Formula & Space group & Case & Method & Result & observed \\
\hline
Mn2Au3Si & P2_1/m, no. 11 & - & DFT (r2SCAN) & density 12.29 g/cm3; energy above the lowest-energy combination of other phases 107 meV per atom; cohesion energy 3.74 eV atom⁻¹; density of states at the Fermi level 0.27 per eV per atom & - \\
Fe3IrPd2 & Cmmm, no. 65 & - & DFT (r2SCAN) & density 11.62 g/cm3; energy above the lowest-energy combination of other phases 64 meV per atom; cohesion energy 4.99 eV atom⁻¹; density of states at the Fermi level 0.51 per eV per atom & - \\
Pb2S & Pmma, no. 51 & - & r²SCAN+rVV10 & density 8.88 g/cm3; energy above the lowest-energy combination of other phases 23 meV per atom; cohesion energy 3.52 eV atom⁻¹; density of states at the Fermi level 0.21 per eV per atom & - \\
Mn2Sn3Si4 & I4/mmm, no. 139 & - & DFT (r2SCAN) & density 6.09 g/cm3; energy above the lowest-energy combination of other phases 150 meV per atom; cohesion energy 3.89 eV atom⁻¹; density of states at the Fermi level 0.24 per eV per atom & - \\
BeSnBi2 & I4/mmm & - & r²SCAN+rVV10 & density 8.69 g/cm3; energy above the lowest-energy combination of other phases 381 meV per atom; cohesion energy 2.73 eV atom⁻¹; density of states at the Fermi level 0.47 per eV per atom & - \\
InSbO4 (indium antimonate) & P2_12_12, no. 18 & spin-paired calculation & DFT (r2SCAN) & density 6.92 g/cm3; cohesion energy 4.40 eV atom⁻¹ & InSbO4 (monoclinic): density 6.89 g/cm³ \\
Pt2Se & Pm & - & r²SCAN+rVV10 & density 14.30 g/cm3; energy above the lowest-energy combination of other phases 78 meV per atom; cohesion energy 5.18 eV atom⁻¹; density of states at the Fermi level 0.78 per eV per atom & - \\
Cu2Ga5O2N & Pmm2, no. 25 & - & DFT (r2SCAN) & density 5.77 g/cm3; energy above the lowest-energy combination of other phases 308 meV per atom; cohesion energy 3.82 eV atom⁻¹; density of states at the Fermi level 0.16 per eV per atom & - \\
SnO (stannous oxide) & Pmn2_1, no. 31 & - & r²SCAN+rVV10 & density 5.88 g/cm3; energy above the lowest-energy combination of other phases 130 meV per atom; cohesion energy 4.49 eV atom⁻¹ & SnO (P4/nmm): density 6.5 g/cm³, cohesive energy 4.3 eV per atom (heat of atomization of crystalline solid) \\
GeP2 (germanium diphosphide) & Pbam, no. 55 & - & DFT (r2SCAN) & density 3.29 g/cm3; cohesion energy 3.57 eV atom⁻¹ & - \\
Mg22Si25 & P-3, no. 147 & spin-paired calculation & DFT (r2SCAN) & density 2.16 g/cm3; cohesion energy 3.28 eV atom⁻¹; density of states at the Fermi level 0.062 per eV per atom & - \\
V2CrNi & P42/mmc & - & DFT (r2SCAN) & density 7.13 g/cm3; energy above the lowest-energy combination of other phases 47 meV per atom; cohesion energy 4.46 eV atom⁻¹; density of states at the Fermi level 0.86 per eV per atom & - \\
Rb3Cu2Br3Cl6 & R-3c, no. 167 & - & DFT (r2SCAN) & density 3.50 g/cm3; energy above the lowest-energy combination of other phases 87 meV per atom; cohesion energy 2.76 eV atom⁻¹ & - \\
Ca3Ag4Si3 & Cm, no. 8 & - & DFT (r2SCAN) & density 5.21 g/cm3; cohesion energy 3.55 eV atom⁻¹; density of states at the Fermi level 0.217 per eV per atom & - \\
V5B6 & Cmmm, no. 65 & - & DFT (r2SCAN) & density 5.59 g/cm3; energy above the lowest-energy combination of other phases 4 meV per atom; cohesion energy 6.39 eV atom⁻¹; density of states at the Fermi level 0.34 per eV per atom & - \\
Mn2CrSbS6 & Cm, no. 8 & - & r²SCAN+rVV10 & density 4.02 g/cm3; energy above the lowest-energy combination of other phases 31 meV per atom; cohesion energy 3.98 eV atom⁻¹; density of states at the Fermi level 0.17 per eV per atom & - \\